Calculated properties

* Sr2CuNi3P4 [P-4m2], neutral Ni-on-P antisite (site 2 of 3), 30-atom cell: DFT-PBEsol density of states within about 0.4 eV of the Fermi level 0.515 states/eV per atom
* SrScP [P4/nmm], (100) surface, 4.2 Å film: DFT-PBEsol work function 3.10 eV
* GePRu$_2$Sr [I4mm], O$_\text{i}^{0}$, 25-site supercell: DFT (r2SCAN) largest shift of a host atom 0.329 Å
* PdTi [P4/mmm], In$_\text{Pd}$, 1 out of 16: DFT (r2SCAN) substitution energy 0.81 eV
* HfO$_8$W$_2$ [P$\bar{3}$m1], nanosheet, 1-layer: r2SCAN+D3(BJ) electron affinity 4.96 eV
* Al$_6$B$_8$CGa$_2$N$_{15}$ [P1]: DFT (r2SCAN) lattice constant a 5.657 Å, lattice constant b 5.767 Å, lattice constant c 9.784 Å
* AsAu$_2$RbS$_4$ [I222], (100) face, 9.3 Å thick film: hybrid DFT (HSE06) surface energy 0.24 J/m²
* Ag$_3$Pt [Pm$\bar{3}$m], Pd$_\text{Pt}$, 1 out of 8: MACE-MPA-0 (machine-learned potential) substitution energy -0.24 eV